beta-gallia (C2/m, monoclinic), Pt-on-Ga substitution, octahedral Ga site, charge +1, no free-carrier scattering, 1e20 defects/cm³, axes b < c < a by HSE06 (partly with r2SCAN force constants) + T-matrix and Boltzmann transport (remark: the same calculation in r2SCAN missed its lab check on dopants that give free carriers; the defect's scattering is probably a little low) → a-axis phonon thermal conductivity at 300 K 11.2 W/m·K, b-axis lattice thermal conductivity κ$_{lat}$ at 300 K 17.9 W/m·K, lattice thermal conductivity perpendicular to the ab plane at 300 K 15.0 W/m·K